Calculations on MgTiPd<sub>2</sub>Al<sub>2</sub> in #164 with DFT (r2SCAN) yield a size of the Ti NMR quadrupolar coupling C<sub>Q</sub> of 12.9 MHz, a highest-frequency Ti NQR line of 2.75 MHz, a V<sub>zz</sub> at the Pd nucleus of 8.69 ×10²¹ V/m², a η<sub>Q</sub>(Pd) of 0.00, a size of the Pd NMR quadrupolar coupling C<sub>Q</sub> of 139 MHz and a highest-frequency Pd NQR line of 41.6 MHz.